Compound	System	Theory	Remark	O 1s core ionization energy (relative to the vacuum level of the surface with no adsorbate, calibrated using one experimental peak) [eV]	XPS chemical shift of O 1s from the substrate component [eV]	Initial-state part of BE(O 1s) − BE(substrate O 1s) [eV]	O 1s core-level shift from the substrate line (final-state part only) [eV]
SiO₂(101) (α-cristobalite, single SiOH: 4.9 nm⁻²)	O atom (in C3H10HfNO2; bonded to H and Hf; accepting an H bond from O; one of 2 alike) of the adsorbed product of the step O-Hf(NEtMe)2(OH)* + H2O → O-Hf(NEtMe)(OH)2* + HNEtMe (earlier: Hf(NEtMe)4 binds at O-H and loses NEtMe as HNEtMe, then H2O replaces the grafted group's NEtMe with OH, releasing HNEtMe), θ = 0.61 nm⁻²	r2SCAN ΔSCF on r2SCAN+rVV10 geometries	its lab check passed, but had no case like this; the product may have lower forms	537.65	-0.33	-0.27	-0.06